Computed values

gaseous MoHI2; ωB97M-V//PBE0-D3(BJ); spin-state splitting EBS-doublet − E_quartet 63.6 kJ/mol
an O vacancy with added H near the interface of SiO2 on the polar faces of 4H-SiC, 0.9 Å into the amorphous SiO2 from interface 1, the Si face, (0001), of 4H-SiC against SiO2; HSE06 (remark: one site in one model; the passivant doesn't stay bonded at the defect; not checked against measurements); binding energy (positive if bound) relative to interstitial H 4.1 Å into the amorphous SiO2 (Fermi level at the CBM of 4H-SiC) 1.51 eV